DFT results

ordered AlTe<sub>0.375</sub>Se<sub>0.375</sub>S<sub>0.25</sub> [Pm] by PET-OMAD-S+D3(BJ) (machine-learned potential) → G<sub>Hill</sub> 15.82 GPa, polycrystalline Young's modulus (Hill) 40.93 GPa, ν<sub>VRH</sub> 0.294